Formula & Space group & Theory & Remark & Energy of mixing from Ca2InGaN2 and Ca2InGaP2 in the P4mm structure [meV/atom] \\
\hline
Ca4In2Ga2P3N & I4mm & HSE06 & doubtful: it includes the strain energy of another functional's geometry & 46.60 \\
Ca$_4$In$_2$Ga$_2$PN$_3$ & I4mm & HSE06 & doubtful: it includes the strain energy of another functional's geometry & 68.23 \\